Simulation summary

crystal  symmetry  system  theory  mean atomic volume [Å³/atom]
Al2CuNi3  P3m1  -2.4% biaxial strain in the (11-20) plane  HSE06  11.7
Cd5SSeTe3  R3m  R3m order with 21% unlike pairs  Stillinger-Weber (force field)  30.7